compound	space group	case	functional	length of lattice vector a [Å]	b-axis length [Å]	cell length c [Å]	density ρ [g/cm³]	average nearest-neighbor distance [Å]	minimum first-shell coordination distance d_min of Ga [Å]
orthorhombic Ga3PAsSb	Imm2	+0.5% (001) biaxial strain	DFT-PBEsol	4.077	4.078	17.12	5.096	2.460	2.411